{"formula": "amorphous Al2O3 layer on a bixbyite-structured In2O3(001) substrate", "case": "Al atom (bonded to 6 O at 1.78 to 2.26 Å; 5.7 Å into the amorphous Al2O3 from the interface) in a stack", "xc": "HSE06 ΔSCF", "remark": "atoms' shifts narrowly missed their lab check; one small model of the interface; the frozen core made Al's shifts 12% off in test molecules", "aluminum 2p binding energy minus its average over the interior of the amorphous Al2O3 layer [eV]": -0.55}
{"formula": "Si4O5N2 on Si(001)", "case": "Si atom (bonded to 1 F at 1.58 Å, 1 O at 1.61 Å and 2 N at 1.72 to 1.76 Å; bonded to the added F; 1.8 Å into the amorphous Si4O5N2 from the interface) at a Si dangling bond (backed by two N and one O) with added F (charge 0; 2.4 Å into the amorphous Si4O5N2 from the interface) in a stack", "xc": "DFT-HSE06", "remark": "one small model of the interface", "Si IAO charge (ground state) [e]": 1.74}
{"formula": "freestanding rutile-type TiO2 (P42/mnm) nanosheet with (100) faces and a thickness of 5 cation layers", "case": "zero adsorbate coverage", "xc": "r2SCAN+rVV10", "remark": "not checked against measurements; the k-mesh can miss a band edge", "E_vac − E_VBM averaged over both surfaces [eV]": 7.94, "depth of the conduction band minimum below the vacuum level, averaged over both faces [eV]": 5.46, "calculated bandgap (counting any surface states) [eV]": 2.47}
{"formula": "gaseous ZrI2", "xc": "ωB97M-V//PBE0-D3(BJ)", "remark": "a ground state's spin is unsure", "ground-state multiplicity": 3}
{"formula": "gaseous Si2Me6", "case": "name: hexamethyldisilane", "xc": "ωB97M-V//ωB97X-D3(BJ)", "contribution of silicon 3p atomic orbitals to the molecular orbital that loses an electron on vertical ionization [%]": 56, "contribution of carbon 2p atomic orbitals to the molecular orbital that loses an electron on vertical ionization [%]": 24, "contribution of hydrogen 1s atomic orbitals to the molecular orbital that loses an electron on vertical ionization [%]": 12, "RMS radius of the vertically ionized orbital [Å]": 2.1}
{"formula": "β-trisilicon tetranitride", "case": "Mg–O complex (Mg_Si–O_N), charge 0, spin 1/2, on the N site with 3 Si at a mean 1.74 Å, about C1 symmetry, nucleus: N with 3 Si at 1.74 to 1.76 Å, 2.79 Å from the atom with the most spin", "xc": "DD-PBE0 on HSE06 geometries", "a_iso(¹⁴N) [MHz]": 6.92, "axial part b of the ¹⁴N hyperfine interaction (A∥ = a_iso + 2b) [MHz]": 4.54, "¹⁴N nuclear quadrupole coupling constant [MHz]": -1.57, "atomic spin population (Voronoi partitioning) [electrons]": 0.078}
{"formula": "gaseous WCpH⁺", "case": "cation of: (cyclopentadienyl)hydridotungsten", "xc": "ωB97M-V//ωB97X-D3(BJ)", "ground-state spin multiplicity (2S + 1)": 4}
{"formula": "aqueous cleavage of the Si-O bond of SiF2-O in the ring SiF2O(SiH2O)2 (a cluster model of strained SiO2) by acid hydrolysis with H3O⁺", "case": "associative attack at 1 molar etchant, with 3 more water molecules included explicitly", "xc": "PBE0-D3(BJ)/SMD//B3LYP-D4", "remark": "this method missed its lab check; probably too high, as the hydronium must stay beside the bond", "Gibbs free energy of the reactant complex relative to the separated reactants at 25 °C [kJ mol⁻¹]": 34.3, "ΔG of the first intermediate (adduct) vs. separated reactants at 25 °C [kJ mol⁻¹]": 70.3, "G_rel of the 2nd TS (2 H transfers, T = 25 °C, zero at isolated reactants) [kJ mol⁻¹]": 76.4, "relative Gibbs energy of the adduct INT2 (25 °C, separated reactants as zero) [kJ mol⁻¹]": 65.0, "G_rel of the product complex (25 °C, reference: infinitely separated reactants) [kJ mol⁻¹]": 26.0}
{"formula": "β-gallia", "sg": "C2/m", "case": "O vacancy defect, O site surrounded by 3 Ga atoms averaging 1.91 Å away, m_tot(q = +1) = 1 μB, m_tot(q = 0) = 0 μB, q = 0 not in its ground-state configuration", "xc": "DFT-r2SCAN", "remark": "one charge is never the lowest (negative U); this method missed its lab check", "(+1/0) defect level above the top of the valence band [eV]": 1.87, "(+1/0) defect level below the bottom of the conduction band [eV]": 1.15}
{"formula": "Cu2O(100) with 5.6 bridging OH/nm² (model of native copper oxide)", "case": "reaction HfCp(NMe2)3 → Hf(C5H5)(NMe2)2* + NMe2* (with further changes of bonds; HfCp(NMe2)3 = (cyclopentadienyl)tris(dimethylamido)hafnium), 1.43 nm² of surface per supercell", "xc": "r2SCAN+rVV10", "partial charge of the reacting Cu atom at the transition state from Bader analysis [e]": 0.53, "partial charge of the reacting O atom at the transition state from Bader analysis [e]": -1.27, "partial charge of the reacting Hf atom at the transition state from Bader analysis [e]": 2.40, "partial charge of the reacting N atom at the transition state from Bader analysis [e]": -1.13}
{"formula": "tetragonal Re2Al", "sg": "I4/mmm", "case": "Al_Re-V_Re pair", "xc": "DFT-r2SCAN", "remark": "this method missed its lab check on diffusion in compounds; a lower path may exist; uses lower magnetic states in which it wasn't relaxed", "c-axis migration barrier [eV]": 4.43, "Q∥c (formation plus migration), stoichiometric crystal at 300 °C [eV]": 7.49}
{"formula": "hydroxylated α-Al2O3(0001), with 15.3 bridging OH per nm²", "case": "band of the O-H stretch of OH bonded to two Al (the higher in wavenumber of 2 such; 3 modes per cell) at the reacting site before the step O-H* + SiMe3Cl → O-SiMe3* + HCl, 1.4 nm² cell", "xc": "r2SCAN+rVV10", "remark": "not checked against measurements", "out-of-plane IR intensity per cell [km/mol]": 37}